Computed values

We ran r2SCAN+U on V2F5 (C2) and found that its density is 3.86 g/cm³, its energy above competing phases is 25 meV/atom and its states at Fermi level is 0.22 per eV per atom. Measurements on HgSe (sphalerite, F-43m) find a formation enthalpy of -58.6 kJ/mol. We ran r2SCAN+D4 on HgSe (C2/c) and found that its formation energy is -0.2 eV per atom. We ran constrained RPA (on PBEsol's bands without spin) on Cu(OH)Cl (P21) and found that its repulsion U in the frontier d bands by constrained RPA is 3.4 eV, its Hund's coupling J in the frontier d bands by constrained RPA is 0.44 eV, its ratio U/W of the frontier d bands by constrained RPA is 2.47 and its ratio of the cost of moving an electron between two ions to its orbitals' spread by hopping is 2.81. We ran PBE on CaHfN2 (R-3m) and found that its net magnetic moment is 0.0 μB per atom. We ran r2SCAN+rVV10 on MnSI (Pmmn) and found that its net magnetic moment is 1.3 μB per atom. When orthorhombic CuGeO3 is calculated with r2SCAN+rVV10, the net magnetic moment is 0.0 μB per atom. When Sr3CaO4 (Cmmm) is calculated with HSE06, the calculated least direct gap is 4.84 eV. When ZnMnSe2 (P-4m2) is calculated with HSE06, the calculated band gap is 2.8 eV. We ran HSE06 on Bi3InSn2Se8 (C2/m) and found that its calculated least direct gap is 0.73 eV. We ran r²SCAN on RbAl2PS6 (I4cm) and found that its volume is 29 Å³ per atom. We ran r2SCAN+U on Rb2CrCl4 (I4/mmm) and found that its formation energy is -1.9 eV per atom. When elpasolite K2NaRhF6 (Fm-3m) is calculated with PBE, the net magnetic moment is 0.0 μB per atom. When LiMnGaF7 (Cc) is calculated with r2SCAN+U, the density is 4.01 g/cm³ and the energy above competing phases is 19 meV/atom. When HgAl2S4 (I-4) is calculated with r2SCAN+rVV10, the net magnetic moment is 0.0 μB per atom. We ran r²SCAN on Zn2Mo3O8 (R3m) and found that its formation energy is -1.9 eV per atom. When Mo3Se2I2 (P-1) (nonmagnetic calculation) is calculated with r²SCAN, the density is 6.62 g/cm³ and the cohesive energy is 4.02 eV/atom.